Computed values

compound & system & theory & remark & result \\
\hline
amorphous In-Ga mixed oxide with a molar In-to-Ga ratio of 1:5 & O atom (bonded to 1 In and 2 Ga; 2.43 Å from the defect) at an O vacancy with two H 3.9 and 4.1 Å away (charge 0; as two H on metals; the missing O was bonded to 3 Ga; the metals nearest to the vacant site are Ga at 2.1 Å, Ga at 2.1 Å, Ga at 2.8 Å, Ga at 2.9 Å and Ga at 2.9 Å) & HSE06 on r2SCAN geometries & such values missed their lab check; a learned potential made the glass; includes a lasting rearrangement of the glass & NQCC C_Q for ¹⁷O 6.54 MHz \\
amorphous In-Zn mixed oxide with a molar In-to-Zn ratio of 5:1 & O atom (bonded to 3 In and 1 Zn; 3.63 Å from the defect) at an O vacancy (charge +2; the missing O was bonded to 3 In and 1 Zn; nearest metals In at 2.2 Å, In at 2.3 Å, Zn at 2.7 Å, In at 2.7 Å and In at 3.4 Å) & HSE06 on r2SCAN geometries & such values missed their lab check; a learned potential made the glass; the sign means little, as η is near 1 & NQCC C_Q for ¹⁷O -1.16 MHz \\
a-In–Ga–Zn–O with cation ratio In:Ga:Zn = 1:4:1 & O atom (bonded to 2 Ga and 1 Zn; 3.12 Å from the defect) at interstitial H (charge +1; as a hydroxyl; nearest metals Ga at 2.4 Å, In at 2.8 Å, Ga at 2.8 Å, Ga at 3.0 Å and In at 3.1 Å) & LAK on r2SCAN geometries & such values missed their lab check; a learned potential made the glass & NQCC C_Q for ¹⁷O 4.38 MHz \\
a-Ga$_2$O$_3$ & O atom (bonded to 3 Ga at 1.91 to 1.98 Å), defect-free, quenched sample 6 & HSE06 on r2SCAN geometries & such values missed their lab check; a learned potential made the glass & NQCC C_Q for ¹⁷O 4.03 MHz \\
a-In–Ga–Zn–O with cation ratio In:Ga:Zn = 2:3:1 & O atom (bonded to 2 In and 1 Ga at 1.88 to 2.14 Å), defect-free, quenched sample 5 & HSE06 on r2SCAN geometries & such values missed their lab check; a learned potential made the glass & NQCC C_Q for ¹⁷O 5.53 MHz \\
amorphous Ga-Zn mixed oxide with a molar Ga-to-Zn ratio of 2:1 & O atom (bonded to 3 Ga; 3.29 Å from the defect) at an O vacancy (charge +2; the missing O was bonded to 2 Ga and 1 Zn; nearest metals Ga at 1.9 Å, Ga at 2.1 Å, Zn at 2.5 Å, Ga at 3.4 Å and Ga at 3.5 Å) & LAK on r2SCAN geometries & such values missed their lab check; a learned potential made the glass & NQCC C_Q for ¹⁷O 4.65 MHz \\
amorphous In-Zn oxide (In:Zn = 1:5) & O atom (bonded to 1 In and 3 Zn; 3.13 Å from the defect) at an O vacancy with one H 2.2 Å away (charge -1; as H on metal; the missing O was bonded to 4 Zn; the metals nearest to the vacant site are Zn at 1.6 Å, Zn at 1.6 Å, Zn at 1.9 Å, Zn at 2.3 Å and Zn at 3.4 Å) & r2SCAN & such values missed their lab check; a learned potential made the glass; it may ionize in a larger cell; metals trap two of the electrons, and in HSE06 such forms are almost never as stable as charge +1 & NQCC C_Q for ¹⁷O -2.29 MHz; η (EFG) 0.66 \\
a-In–Ga–Zn–O with cation ratio In:Ga:Zn = 2:1:2 & O atom (bonded to 3 In and 1 Zn; 2.82 Å from the defect) at an O vacancy (charge 0; the missing O was bonded to 3 In and 1 Zn; nearest metals In at 1.7 Å, Zn at 1.8 Å, In at 2.1 Å, In at 2.6 Å and Zn at 3.5 Å) & LAK on r2SCAN geometries & such values missed their lab check; a learned potential made the glass & NQCC C_Q for ¹⁷O -2.57 MHz \\
amorphous In-Zn oxide (In:Zn = 1:1) & O atom (bonded to 2 In and 1 Zn at 1.98 to 2.11 Å), defect-free, quenched sample 7 & HSE06 on r2SCAN geometries & such values missed their lab check; a learned potential made the glass & NQCC C_Q for ¹⁷O 5.58 MHz \\
amorphous Ga-Zn mixed oxide with a molar Ga-to-Zn ratio of 5:1 & O atom (bonded to 2 Ga and 1 Zn at 1.82 to 2.00 Å), defect-free, quenched sample 7 & r2SCAN & such values missed their lab check; a learned potential made the glass & NQCC C_Q for ¹⁷O 5.74 MHz; η (EFG) 0.26 \\
amorphous In-Ga-Zn oxide (In:Ga:Zn = 3:1:1) & O atom (bonded to 1 In, 1 Ga and 1 Zn; 3.52 Å from the defect) at interstitial H (charge -1; as a hydroxyl; nearest metals In at 2.7 Å, In at 2.7 Å, In at 2.7 Å, In at 2.8 Å and Ga at 3.1 Å) & r2SCAN & such values missed their lab check; a learned potential made the glass; metals trap two of the electrons, and in HSE06 such forms are almost never as stable as charge +1; includes a lasting rearrangement of the glass & NQCC C_Q for ¹⁷O 4.47 MHz; η (EFG) 0.67 \\
a-In–Ga–Zn–O with cation ratio In:Ga:Zn = 1:2:1 & O atom (bonded to 2 Ga and 1 Zn; 3.40 Å from the defect) at interstitial H (charge -1; as a hydroxyl; nearest metals Ga at 2.4 Å, Zn at 2.6 Å, In at 3.0 Å, Ga at 3.1 Å and Ga at 3.5 Å) & HSE06 on r2SCAN geometries & such values missed their lab check; a learned potential made the glass; it may ionize in a larger cell; metals trap two of the electrons, and in HSE06 such forms are almost never as stable as charge +1; the sign means little, as η is near 1 & NQCC C_Q for ¹⁷O -5.35 MHz \\
amorphous In-Ga mixed oxide with a molar In-to-Ga ratio of 3:1 & O atom (bonded to 4 In at 2.10 to 2.38 Å), defect-free, quenched sample 5 & r2SCAN & such values missed their lab check; a learned potential made the glass & NQCC C_Q for ¹⁷O -3.04 MHz; η (EFG) 0.59 \\
amorphous Ga-Zn mixed oxide with a molar Ga-to-Zn ratio of 1:1 & O atom (bonded to 2 Ga and 1 Zn; 2.59 Å from the defect) at an O vacancy (charge 0; the missing O was bonded to 2 Ga and 1 Zn; nearest metals Ga at 1.4 Å, Zn at 1.8 Å, Ga at 2.0 Å, Zn at 3.1 Å and Zn at 3.2 Å) & r2SCAN & such values missed their lab check; a learned potential made the glass & NQCC C_Q for ¹⁷O 4.83 MHz; η (EFG) 0.82 \\
a-In–Ga–Zn–O with cation ratio In:Ga:Zn = 3:2:1 & O atom (bonded to 1 In, 2 Ga and 1 Zn; 3.04 Å from the defect) at an O vacancy with one H 2.8 Å away (charge -1; as H on metal; the missing O was bonded to 4 In; the metals nearest to the vacant site are In at 1.7 Å, In at 2.0 Å, In at 2.2 Å, In at 2.4 Å and Ga at 3.4 Å) & LAK on r2SCAN geometries & such values missed their lab check; a learned potential made the glass; it may ionize in a larger cell; metals trap two of the electrons, and in HSE06 such forms are almost never as stable as charge +1 & NQCC C_Q for ¹⁷O -2.77 MHz \\
a-In–Ga–Zn–O with cation ratio In:Ga:Zn = 1:1:2 & O atom (bonded to 2 Ga and 1 Zn; 3.06 Å from the defect) at an O vacancy (charge 0; the missing O was bonded to 2 In and 1 Ga; nearest metals Ga at 1.5 Å, In at 1.7 Å, In at 2.2 Å, Ga at 3.3 Å and Ga at 3.5 Å) & r2SCAN & such values missed their lab check; a learned potential made the glass & NQCC C_Q for ¹⁷O 5.26 MHz; η (EFG) 0.60 \\